{"formula": "Rh(100) slab with a single Al-for-Rh substitution at 3.7 Å depth", "xc": "rev-vdW-DF2", "remark": "this method missed its lab check on pure metals", "Al-for-Rh substitution energy vs. solid aluminum and rhodium [eV]": -1.65}
{"formula": "P in place of one Si atom 0.3 Å below the Si-terminated C49-TiSi2(021) surface", "case": "axes a < c < b", "xc": "BEEF-vdW on rescaled rev-vdW-DF2 geometries", "remark": "the same calculation in rev-vdW-DF2 missed its lab check on pure metals; the real surface would probably be partly covered by its own adatoms", "E_form(P_Si) with respect to PH3(g) − 3/2 H2(g) and solid Si [eV]": -1.11, "segregation energy relative to the equivalent site 5.1 Å below the surface (negative if this site is favored) [eV]": -0.89}
{"formula": "one Ni atom filling a single Ir vacancy 0.8 Å beneath the Si-terminated (011) facet of IrSi", "case": "lattice constants ordered b < a < c", "xc": "rev-vdW-DF2", "remark": "this method missed its lab check on pure metals", "substitution energy relative to bulk Ir and ferromagnetic bulk Ni [eV]": -0.05, "segregation energy relative to the equivalent site 3.5 Å below the surface (negative if this site is favored) [eV]": -0.04}
{"formula": "substitutional Br at a top-layer Si site of Ni/Si-terminated NiSi(010)", "case": "indexed with b < a < c, Br off-site after relaxation", "xc": "RPBE on rescaled rev-vdW-DF2 geometries", "remark": "the same calculation in rev-vdW-DF2 missed its lab check on pure metals", "substitution energy of Br for Si (Br referenced to gas-phase HBr minus ½ H2, Si to solid Si) [eV]": -0.55, "segregation energy relative to the equivalent site 5.0 Å below the surface (negative if this site is favored) [eV]": -4.29}